Computed values

## PbCdS2 (R-3m)
PET-MAD-S 1.6 (machine-learned potential) results
enthalpy of formation: -0.7 eV/atom

## Y2ScInN4 (#160)
GGA-PBE results
remark: doubtful: it includes the strain energy of another functional's geometry
enthalpy of formation: -1.2 eV/atom

## yttrium orthoaluminate perovskite
GGA-PBE results
remark: doubtful: it includes the strain energy of another functional's geometry
enthalpy of formation: -3.3 eV/atom
measured: formation enthalpy -1813.4 kJ/mol (perovskite, 298 K)

## sulphotsumoite (Bi3Te2S)
MACE-MPA-0 (machine-learned potential) results
remark: doubtful: it includes the strain energy of another functional's geometry
enthalpy of formation: -0.2 eV/atom

## Ti3AlSi (#221)
PET-MAD-S 1.6 (machine-learned potential) results
enthalpy of formation: 0.1 eV/atom

## Li4Sr (#194)
PET-OMat-S (machine-learned potential) results
enthalpy of formation: 0.0 eV/atom

## KTlAl2F8 (Cmmm)
vdW-DF-cx results
enthalpy of formation: -3.4 eV/atom

## GaAlNAs (P3m1)
PET-OMAD-S (machine-learned potential) results
enthalpy of formation: -0.4 eV/atom

## Hg7S6Se (R3m)
SevenNet-l3i5 (machine-learned potential) results
enthalpy of formation: -0.1 eV/atom

## In3GaP4 (#8)
GGA-PBEsol results
enthalpy of formation: -0.2 eV/atom

## HfPdSi (#62)
GGA-PBEsol results
enthalpy of formation: -1.0 eV/atom

## ZrTi3Si8 (Amm2)
r²SCAN results
enthalpy of formation: -0.6 eV/atom